{"compound": "amorphous SiO₂ with 4.1 OH/nm²", "system": "dichlorobis(cyclopentadienyl)hafnium adsorbed, 1.45 nm² supercell, gas pressure 10 Pa", "method": "transition-state theory on optB88-vdW//r2SCAN+rVV10", "remark": "not checked against measurements; one patch of a glass that a learned potential made; the reference surface relaxed to a lower form; the slab has a lower form", "log10 of the equilibrium fractional coverage by the intact molecule at 250 °C, ignoring reactions": -0.4}